Computed values

Formula, Space group, Case, Functional, Remark, Result
amorphous InGaZnO4 cooled from the melt at 270 K/ps, -, "O atom (bonded to 1 In and 3 Ga; to 1 In and 2 Ga without the defect; 2.65 Å from the defect) at an O vacancy (charge 0; the missing O was bonded to 1 Ga and 2 Zn; nearest metals Ga at 1.5 Å, Zn at 1.7 Å, Zn at 1.9 Å, Ga at 2.7 Å and Ga at 2.7 Å)", HSE06 on r2SCAN geometries, such values missed their lab check; a learned potential made the glass; includes a lasting rearrangement of the glass, quadrupole coupling C_Q of ¹⁷O 1.78 MHz
diamond cubic Si, "Fd-3m, no. 227", "C–O complex (C(i)–O(i)), charge 0, Cs symmetry, local vibrational mode: the 5th highest of 5", r²SCAN, -, isotope shift of the harmonic wavenumber (¹⁸O in place of ¹⁶O at the defect's O) -4.9 cm-1
CH3CH2CH2CH2 on the (110) surface of molybdenum, -, -, r2SCAN+rVV10//rev-vdW-DF2, the same calculation in rev-vdW-DF2 missed its lab check, formation energy (against CH4(g) and H2(g)) 1.54 eV
ferroelectric orthorhombic HfO2, -, Nb atom occupying a Hf lattice site (Nb(Hf)), HSE06, -, "distance from the Nb atom to its nearest neighbour, O (charge +1) 1.89 Å; displacement of the Nb atom from the lattice site (charge +1) 0.02 Å; distance from the Nb atom to its nearest neighbour, O (charge 0) 2.03 Å; displacement of the Nb atom from the lattice site (charge 0) 0.03 Å; distance from the Nb atom to its nearest neighbour, O (charge -1) 2.12 Å; displacement of the Nb atom from the lattice site (charge -1) 0.05 Å"
"atomic Cl adsorbed on Ru(0001), with a quarter layer of O in hcp hollows (2×2)", -, coverage 0.99 per nm², rev-vdW-DF2, not checked against measurements, adsorption energy (negative if bound) -3.46 eV; adsorption energy (against half a free Cl2 molecule) -2.04 eV
Si2CN4, Aea2, interstitial Mg, HSE06, a lower state may be missing; the carriers may be the host's own; a further charge may be stable; this method missed its lab check, highest stable charge 2 e; lowest stable charge 0.00 e
AlEt2Cl adsorbed on α-cristobalite SiO2(101) with 4.9 single silanols per nm², -, "coverage 0.61 per nm², intact", r2SCAN+rVV10, -, deformation energy of the surface 0.42 eV; deformation energy of the adsorbate 0.34 eV; interaction energy of the deformed adsorbate and surface -2.32 eV; nonlocal dispersion term of the adsorption energy -0.36 eV
clean TiN(100) slab, -, "C atom (bonded to 3 H and C; 2.8 Å above the adsorbate-free surface's top heavy atom; one of 2 alike) of intact adsorbed tBuCOOH, adsorbate coverage of 0.86 per nm²", PBEsol ΔSCF on r2SCAN+rVV10 geometries, "its lab check passed, but had no case like this; at best metastable, as a reacted form is lower; the hole is probably overscreened in this small cell", "core-level C 1s binding energy (from the Fermi level, calibrated to one measured line) 285.71 eV"
fcc Rh Σ3(112)[1-10] symmetrical tilt grain boundary with Si solute, -, one solute per 0.71 nm² of boundary area, r²SCAN, not checked against measurements, free-surface segregation energy from a substitutional site in bulk Rh (negative if bound) (solute left where the cleavage finds it) -0.75 eV
oxygen vacancy in amorphous In–Ga–O (In:Ga = 1:1), -, 180-atom model no. 5, HSE06 + transition-state theory with r2SCAN prefactors, a learned potential made the glass; not checked against measurements, "log10 of the defect's diffusivity in cm²/s (charge +2, at 100 °C) -14.5; log10 of the defect's diffusivity in cm²/s (charge +2, at 200 °C) -11.9; log10 of the defect's diffusivity in cm²/s (charge +2, at 300 °C) -10.1; log10 of the defect's diffusivity in cm²/s (charge +2, at 400 °C) -8.9"
a regular In-O bond near the interface of amorphous HfO2 on amorphous In2O3, -, "1.1 Å into the amorphous In2O3 from interface 2, total charge 0, reaction: In-O + H2 → In-H + H-O", r²SCAN, one path at one site in one model; an end point may not be fully relaxed; not checked against measurements, forward barrier 0.27 eV; reverse barrier 0.67 eV; reaction energy (final less initial state) -0.40 eV
CaNi2Zn3, "P6/mmm, no. 191", after r2SCAN structural relaxation, HSE06, -, ballistic conductance per area (across the (0001) plane) 0.755 ×10¹⁵ S/m²; ballistic conductance per area (across the (10-10) plane) 0.515 ×10¹⁵ S/m²; ballistic conductance per area (across the (11-20) plane) 0.504 ×10¹⁵ S/m²; ballistic conductance per area (across the (10-11) plane) 0.770 ×10¹⁵ S/m²
w-AlN, -, "O–O complex (O(N)–O(N)), charge 0, atom: O with 3 Al at 1.82 to 1.86 Å, part of the defect", HSE06 ΔSCF on r2SCAN geometries, such values missed their lab check, core-level O 1s binding-energy shift (relative to O on N's site at charge +1) -1.56 eV
bare W(110), -, "MoCl5 adsorbed on a full inhibitor layer of aniline (bound by aniline → C6H6N* + ½ H2; 2.0 per nm²), 1.48 nm² cell", rev-vdW-DF2//r2SCAN+rVV10, not checked against measurements, molecular adsorption energy (negative if bound) -3.33 eV
"Nb–Cs pair (neutral atoms, isolated)", -, "lowest electronic state found, unrestricted calculation", scalar-relativistic r2SCAN, -, expectation value of S² (0.8 Å apart) 2.01; expectation value of S² (0.9 Å apart) 2.01; expectation value of S² (1 Å apart) 2.01; expectation value of S² (1.1 Å apart) 2.01; expectation value of S² (1.2 Å apart) 2.02; expectation value of S² (1.3 Å apart) 6.01
"NH2/NH-terminated amorphous Si3N4 (4.3 NH2/nm², 4.3 NH/nm²)", -, "SiH3(NSi2H6) adsorbed, in-plane cell area 1.16 nm², pressure of the gas 10 Pa", transition-state theory on rev-vdW-DF2//r2SCAN+rVV10, not checked against measurements; one patch of a glass that a learned potential made; the slab has a lower form, "log10 of the equilibrium fractional coverage by the intact molecule, ignoring reactions (250 °C) -8.1"
the aqueous equilibrium [Fe(C2H9N2)(OH)(H2O)4]³⁺ + C2H8N2 ⇌ [Fe(C2H8N2)2(H2O)2]³⁺ + 3 H2O, -, "ligand, in any protonation state: ethylenediamine", ωB97M-V/C-PCM//B3LYP-D4 with no outer waters, the same calculation in ωB97M-V/SMD missed its lab check, log10 of the binding constant at 25 °C 11.3
(111) face of bare copper, -, "ordered monolayer of the carboxylic acid C13H26O2 (R-COOH → RCOO* + ½ H2, R = dodecyl), 3.64 molecules/nm², 1 per cell", r2SCAN+rVV10 on rev-vdW-DF2 geometries, this kind of calculation missed its lab check; such changes were mostly too negative, change in work function on coating -0.99 eV